crystal & system & theory & remark & result \\
\hline
In-Ga-Zn oxide (amorphous, 2:1:1 metal atomic ratio) & H atom (neighbours Zn at 1.64 Å (which has 3 O), In at 1.98 Å (6 O), In at 2.44 Å (6 O); nearest O at 2.54 and 2.61 Å) at interstitial H (charge -1; as H on metal; nearest metals Zn at 1.6 Å, In at 2.0 Å, In at 2.4 Å, Zn at 2.8 Å and Ga at 3.7 Å) & DFT (r2SCAN) & such values missed their lab check, which had only other elements; a learned potential made the glass; usually not the lowest form at this charge; includes a lasting rearrangement of the glass & quadrupole coupling C_Q of ²H 0.062 MHz; field-gradient asymmetry η 0.40 \\
gaseous Zr(C12H22N2Si2)2 & from the crystal with space group C2/c, 2 formula units per primitive cell & rev-vdW-DF2 & - & dipole moment 0.32 D; mean Zr-N bond length 2.082 Å; mean Zr-C bond length 2.900 Å \\